First-principles data

InGaZnO4 in a low-density amorphous state at 4.75 g/cm³, O atom (bonded to 1 In and 2 Ga; 2.24 Å from the defect) at an O vacancy holding one H (charge -1; as H on metal; the missing O was bonded to 1 In and 2 Ga; nearest metals Ga at 1.6 Å, Ga at 1.8 Å, In at 2.3 Å, Zn at 3.2 Å and Zn at 3.2 Å) / LAK on r2SCAN geometries (remark: such values missed their lab check; a learned potential made the glass; metals trap two of the electrons, and in HSE06 such forms are almost never as stable as charge +1) / C_Q(¹⁷O): 4.54 MHz
Al8Mo3 in C2/m, Al-Mo divacancy, cell with β = 101° / r2SCAN + transition-state theory with r2SCAN vibrations (remark: this method missed its lab check on diffusion in compounds; a lower path may exist; uses lower magnetic states in which it wasn't relaxed) / log10 of the defect diffusion coefficient along the c axis in cm²/s at 300 °C: -32.8
bare NiAl(110), O atom (in C5MoO5; bonded to C; one of 5 alike) of reacted Mo(CO)6 (split into C5MoO5 (on Al and Ni) and CO (on Ni)), coverage 1.08 per nm² / RPBE ΔSCF on r2SCAN+rVV10 geometries (remark: its lab check passed, but had no case like this; other products may be lower) / O 1s core-level binding energy relative to EF (calibrated against one experimental peak): 532.41 eV
a-InGaZnO (In:Ga:Zn = 3:1:1), In atom (bonded to 5 O; 3.53 Å from the defect) at interstitial H (charge +1; as a hydroxyl; nearest metals Ga at 2.5 Å, Zn at 2.6 Å, In at 2.7 Å, In at 2.9 Å and In at 3.1 Å) / LAK on r2SCAN geometries (remark: such values missed their lab check, which had only other elements; a learned potential made the glass) / ¹¹⁵In NMR quadrupolar coupling parameter C_Q: -280 MHz
F–H bond scission in adsorbed HF on Ir(111) with a F precoverage of 13.6 × 10^14 cm⁻², periodic surface cell of 1.03 square nanometres / harmonic transition-state theory on rev-vdW-DF2 (remark: this method missed its lab check on clean surfaces' barriers; only an estimate, as no saddle converged; may be too fast, as any rise to the separated fragments isn't counted; a reactant or product has no intact minimum) / log10 of the reverse rate coefficient in s⁻¹ per surface site at 300 °C, for unit coverages of the reacting species: 4.2
layered hexagonal (held flat) Al0.67Sc0.33N with Ca on 2.08% of the cation sites and Hf on 2.08% of the cation sites, stress-free, one quasi-random Al30Sc16HfCaN48 cell / HSE06 on r2SCAN+rVV10 geometries (remark: this method missed its lab check) / calculated energy gap (counting any defect levels): 2.74 eV
TaN in P-6m2, B trapped at a vacancy of N, B next to 6 Ta, including the vacancy's formation, B taken from α-rhombohedral B, removed N referred to the pure element / PBEsol on rescaled r2SCAN geometries (remark: not checked against measurements) / solution energy E_sol excluding zero-point energy: 3.06 eV
vanadium nitride V2N in No. 162, H at a vacancy trap on the N sublattice, energetically preferred N site, 6 V in the coordination shell of H / r2SCAN / net Bader charge of hydrogen: -0.74 e / H Bader volume: 4.7 Å^3
Ge(001) with an overlayer of SiO2, Ge atom (bonded to 1 O at 1.78 Å and 3 Ge at 2.42 to 2.50 Å; 0.9 Å into the Ge from the interface) in a stack / PBEsol ΔSCF on HSE06 geometries (remark: atoms' shifts narrowly missed their lab check; one small model of the interface) / Ge 2p binding energy shift relative to the average inside the Ge layer: 0.33 eV / Ge 2p BE shift due to initial-state effects, relative to the average BE inside the Ge: 0.03 eV / core-hole screening contribution to the Ge 2p shift with respect to the average line inside the elemental germanium: 0.30 eV
a-InGaZnO (In:Ga:Zn = 2:1:2), O atom (bonded to 2 Ga and 2 Zn; 2.35 Å from the defect) at interstitial H (charge -1; as H on metal; nearest metals Ga at 1.7 Å, Ga at 1.8 Å, In at 2.7 Å, Zn at 3.0 Å and Ga at 3.3 Å) / r2SCAN (remark: such values missed their lab check; a learned potential made the glass; usually not the lowest form at this charge) / C_Q(¹⁷O): -1.52 MHz / η (EFG): 0.21
reaction SiHCH3* → SiCH3* + H* on Si-terminated ZrSi2(021) (axes c < a < b) / rev-vdW-DF2 (remark: not checked against measurements) / surface reaction energy ΔE, each adsorbate in its own cell: -0.42 eV
Ru(0001), with a quarter layer of O in hcp hollows (2×2), reacted B2H6 (split into B2H5 (on Ru) and H (on Ru)), coverage 0.99 per nm² / r2SCAN on r2SCAN+rVV10 geometries (remark: other products may be lower) / work function of the adsorbate-covered surface: 5.11 eV
the gas-phase dissociation ZnEt2(OMe2)⁺ → ZnEt2⁺ + Me2O / ωB97M-V//ωB97X-D3(BJ) (remark: not checked against measurements) / ΔE of dissociation at 0 K: 1.11 eV
the gas-phase reaction ZnH(OtBu) → Zn + tBuOH / transition-state theory on PBE0-D3(BJ) (remark: not checked against measurements) / log10 k_uni (s⁻¹) in the high-pressure limit at 200 °C: -14.3 / log10 k_uni (s⁻¹) in the high-pressure limit at 300 °C: -9.4 / log10 k_uni (s⁻¹) in the high-pressure limit at 400 °C: -5.9
dissociation of gaseous MoCl(NH2)⁻ into MoCl and NH2⁻ / ωB97M-V//ωB97X-D3(BJ) (remark: not checked against measurements; a ground state's spin is unsure) / ΔE of dissociation at 0 K: 3.82 eV
Si, interstitial Cd (Cd_{i}), total magnetic moment 1 μB for q = +1 and 0 μB for q = 0, metastable configuration at q = +1 / HISS (remark: one charge is never the lowest (negative U); this method missed its lab check) / E(+1/0) - E_VBM: 0.28 eV / E_CBM - E(+1/0): 1.14 eV
amorphous In-Ga oxide (In:Ga = 3:1), In atom (neighbours O at 2.19, 2.21, 2.21, 2.22 and 2.23 Å; H at 1.78 Å; nearest metal In at 3.11 Å; 1.78 Å from the defect) at an O vacancy holding one H (charge -1; as H on metal; the missing O was bonded to 3 In and 1 Ga; nearest metals Ga at 1.3 Å, In at 1.7 Å, In at 2.6 Å, In at 2.6 Å and In at 3.7 Å) / r2SCAN (remark: such values missed their lab check, which had only other elements; a learned potential made the glass; metals trap two of the electrons, and in HSE06 such forms are almost never as stable as charge +1) / ¹¹⁵In NMR quadrupolar coupling parameter C_Q: -266 MHz / η (EFG): 0.34
polar orthorhombic (Pca2_1) ZrO2, La on 6.25% of cation sites, Si on 3.12% of cation sites, compensating O vacancies on 1.56% of O sites, unstressed, one Zr29La2SiO63 SQS, uniform polarization inversion, polar → tetragonal → reversed polar / r2SCAN (remark: not checked against measurements; probably an upper bound) / ferroelectric switching energy barrier: 33.7 meV per formula unit
gaseous ScCl, name: scandium monochloride / B2GP-PLYP-D3(BJ)//ωB97X-D3(BJ) (remark: not checked against measurements; a ground state's spin is unsure) / IE_ad: 6.51 eV / vertical first electron affinity: 0.98 eV / adiabatic electron affinity: 1.12 eV
Ca-doped, O-deficient anatase TiO2 (1 Ca_Ti + 1 V_O in 16 f.u.), stress-free P1 structure, lowest-energy arrangement identified, parent anatase axes, a ≤ b / PBEsol (remark: not checked against measurements; functionals give different space groups) / cell parameter a: 3.777 Å / lattice parameter b: 3.784 Å / lattice parameter c: 9.803 Å / V per formula unit: 35.02 Å^3 / maximum lattice angle deviation from 90°: 0.1 degrees
monoclinic HfO2 in No. 14, interstitial H neighboring F substituting for O (H_{i}–F_{O}), 3-coordinate O site, mean O–Hf bond length 2.08 Å, spin-only moments 1 μB (charge -1) and 0 μB (charge -2), charge -2 in a higher-lying local minimum / HSE06 (remark: one charge is never the lowest (negative U); one charge would lose its carrier to a band; such barriers missed their lab check, and real ones can be far lower) / classical electron-capture energy barrier from the crossing of the configuration-coordinate curves, initial charge -1: 0.20 eV
gas-phase reaction between PtCl2(CO)2 and SiF2 yielding the insertion product Pt(SiClF2)Cl(CO)2 / ωB97X-D3(BJ) / Pt···Cl separation in the product after cleavage of this bond: 3.61 Å / Mayer bond index for the cleaved Pt-Cl bond in the product: 0.04 / distance between the newly bonded Pt and Si atoms in the product: 2.31 Å / MBO(Pt–Si) for the new bond in the product: 0.94 / distance between the newly bonded Si and Cl atoms in the product: 2.04 Å / MBO(Si–Cl) for the new bond in the product: 1.19
aqueous conversion of [Sb(OH)4]⁻ (seesaw, singlet) to [SbO(OH)2]⁻ (trigonal pyramidal, singlet), equation balanced using liquid H2O / ωB97M-V/SMD//B3LYP-D4 with no outer waters (remark: not checked against measurements) / standard-state Gibbs free energy change (25 °C): 14.5 kJ/mol
SnO2 (rutile, P4₂/mnm, clean (110) surface), ligand transfer O* + CCl4 → O-CCl3* + Cl*, which hands Cl to a top Sn atom (originally bonded to 5 O), in-plane supercell area: 1.29 nm2 / r2SCAN+rVV10 (remark: sensitive to the slab's thickness; the saddle covers only part of the step; the saddle may be that of another motion) / ZPE(TS) − ZPE(adsorbed state): 0.00 eV / zero-point vibrational energy correction to the TS energy, with separated reactants as the zero of energy: 0.03 eV